LiAs (lithium monoarsenide) (P2<sub>1</sub>/c)
functional: r2SCAN, averaged at 300 K
avg. m<sub>h</sub>*: 0.49 m₀

Mg<sub>6</sub>N<sub>2</sub>PSb (P4/mmm)
functional: a calculation of effective masses (r2SCAN on HSE06's structure, without spin-orbit coupling)
minimum eigenvalue of the hole effective-mass tensor: 0.32 m₀
highest hole effective mass in any crystal direction: 1.27 m₀
splitting between the top two valence bands at the VBM: 0.00 eV
minimum energy separation to the next conduction band for states near the CBM: 0.01 eV
smallest energy separation to the next band among states near the valence band maximum: 0.00 eV
direction-averaged effective mass of electrons or holes, whichever is heavier (r2SCAN): 0.42 m₀